Computed values

Task: estimate the r²SCAN result for rhombohedral Co4 Ni1 S8 V1 in R3m, rhombohedral.
Answer: vibrational free energy (50 K) 51 meV/atom, vibrational free energy (100 K) 50 meV/atom, vibrational free energy (200 K) 41 meV/atom, vibrational free energy (298 K) 23 meV/atom, vibrational free energy (600 K) -73 meV/atom and vibrational free energy (1000 K) -257 meV/atom